Computed values

Hf2TiS3Se3 (Cm), +1.5% biaxial strain in the (001) plane
functional: rev-vdW-DF2
remark: doubtful: the gap is so narrow that the bands may be crossed or inverted
calculated band-gap energy: 0.12 eV

YCd2 (P6/mmm)
functional: PBE
calculated band-gap energy: 0.00 eV

tin ditelluride (SnTe2) (P6_3mc)
functional: RPBE+D3
calculated band-gap energy: 0.00 eV

KPb2PCl2 (P-6m2), at 6 GPa
functional: PBE+D3(BJ)
calculated band-gap energy: 0.00 eV

ordered Mg0.75Zn0.25O (C2/m)
functional: r2SCAN
calculated band-gap energy: 4.02 eV

Nb3As (Pm-3n), +3.38% shear strain between [001] and [110]
functional: PBEsol
calculated band-gap energy: 0.00 eV
lab value: unstrained Nb3As (Ti3P type, P42/n): band gap = 0 eV (a metal, no gap)

La2YAl3O9 (Cmmm)
functional: r²SCAN+rVV10
calculated band-gap energy: 3.75 eV

ScAu2FeO4 (C2/m), +1% biaxial strain in the (001) plane, other dimensions held
functional: vdW-DF-cx
remark: doubtful: the gap is so narrow that the bands may be crossed or inverted
calculated band-gap energy: 0.14 eV